When FeCo3Al2 (P-3m1) is calculated with r²SCAN, the largest atomic magnetic moment is 2.90 Bohr magnetons, the saturation magnetisation μ_0M_s is 0.88 T, the absolute value of the spin polarization at EF is 29 % and the ferromagnetic stabilization energy relative to the lowest competing magnetic order is 59 meV per magnetic atom.

When Co16ZnSi15 (Fm-3m) is calculated with r²SCAN, the largest atomic magnetic moment is 0.95 Bohr magnetons, the saturation magnetisation μ_0M_s is 0.48 T, the absolute value of the spin polarization at EF is 56 % and the ferromagnetic stabilization energy relative to the lowest competing magnetic order is 78 meV per magnetic atom.

We ran r2SCAN+U on Ag2MgMnO4 (P2/m) and found that its largest atomic magnetic moment is 2.69 Bohr magnetons, its saturation magnetisation μ_0M_s is 0.00 T and its ferromagnetic stabilization energy relative to the lowest competing magnetic order is -3 meV per magnetic atom.

We ran r²SCAN on Ag16Hg7PdGe8O32 (P1) and found that its largest atomic magnetic moment is 0.06 Bohr magnetons, its saturation magnetisation μ_0M_s is 0.00 T and its ferromagnetic stabilization energy relative to the lowest competing magnetic order is 3 meV per magnetic atom.

We ran r²SCAN on Ti2ZnGa (P4/mmm) and found that its largest atomic magnetic moment is 0.88 Bohr magnetons, its saturation magnetisation μ_0M_s is 0.00 T, its absolute value of the spin polarization at EF is 0.00 % and its ferromagnetic stabilization energy relative to the lowest competing magnetic order is -19 meV per magnetic atom.

When Fe3Ga2Si2 (I4/mmm) is calculated with r²SCAN, the largest atomic magnetic moment is 1.03 Bohr magnetons, the saturation magnetisation μ_0M_s is 0.00 T, the absolute value of the spin polarization at EF is 0.00 % and the ferromagnetic stabilization energy relative to the lowest competing magnetic order is -8 meV per magnetic atom.

We ran r²SCAN on Ti9C4O2 (P-3c1) (remark: the magnetic order is undecided) and found that its largest atomic magnetic moment is 0.09 Bohr magnetons, its saturation magnetisation μ_0M_s is 0.05 T, its absolute value of the spin polarization at EF is 16 % and its ferromagnetic stabilization energy relative to the lowest competing magnetic order is 1 meV per magnetic atom.

When LuY7Mo8F48 (R-3) is calculated with r2SCAN+U (remark: the magnetic order is undecided), the largest atomic magnetic moment is 1.76 Bohr magnetons, the saturation magnetisation μ_0M_s is 0.00 T and the ferromagnetic stabilization energy relative to the lowest competing magnetic order is -1 meV per magnetic atom.

We ran r2SCAN+D4 on TiNb2Te6 (C2/m) (remark: the magnetic order is undecided) and found that its largest atomic magnetic moment is 0.47 Bohr magnetons, its saturation magnetisation μ_0M_s is 0.06 T, its absolute value of the spin polarization at EF is 3 % and its ferromagnetic stabilization energy relative to the lowest competing magnetic order is 0.0 meV per magnetic atom.

We ran r²SCAN on Fe2Zn5 (P3m1) and found that its largest atomic magnetic moment is 2.93 Bohr magnetons, its saturation magnetisation μ_0M_s is 0.62 T, its absolute value of the spin polarization at EF is 5 % and its ferromagnetic stabilization energy relative to the lowest competing magnetic order is 30 meV per magnetic atom.

We ran r²SCAN on NdMn3V4O12 (Im-3) (remark: 4f moments left out) and found that its largest atomic magnetic moment is 3.60 Bohr magnetons, its saturation magnetisation μ_0M_s is 1.13 T, its absolute value of the spin polarization at EF is 100 % and its ferromagnetic stabilization energy relative to the lowest competing magnetic order is 13 meV per magnetic atom.

When NaV8O14 (Pmc2_1) is calculated with r²SCAN (remark: the magnetic order is undecided), the largest atomic magnetic moment is 1.02 Bohr magnetons, the saturation magnetisation μ_0M_s is 0.25 T, the absolute value of the spin polarization at EF is 93 % and the ferromagnetic stabilization energy relative to the lowest competing magnetic order is -36 meV per magnetic atom.

We ran r2SCAN0 on Hf12Sn3TaO32 (P1) (remark: the magnetic order is undecided) and found that its largest atomic magnetic moment is 0.37 Bohr magnetons and its saturation magnetisation μ_0M_s is 0.02 T.

We ran r2SCAN+U on Ba6La2Fe4O15 (Cc) (remark: the magnetic order is undecided) and found that its largest atomic magnetic moment is 3.84 Bohr magnetons, its saturation magnetisation μ_0M_s is 0.27 T and its ferromagnetic stabilization energy relative to the lowest competing magnetic order is -59 meV per magnetic atom.

When PtIn12V3O28 (P1) is calculated with r²SCAN, the largest atomic magnetic moment is 0.27 Bohr magnetons, the saturation magnetisation μ_0M_s is 0.00 T and the ferromagnetic stabilization energy relative to the lowest competing magnetic order is -3 meV per magnetic atom.

We ran r²SCAN on RhHf7Zr8O32 (P1) (remark: the magnetic order is undecided) and found that its largest atomic magnetic moment is 0.52 Bohr magnetons, its saturation magnetisation μ_0M_s is 0.02 T and its ferromagnetic stabilization energy relative to the lowest competing magnetic order is 0.0 meV per magnetic atom.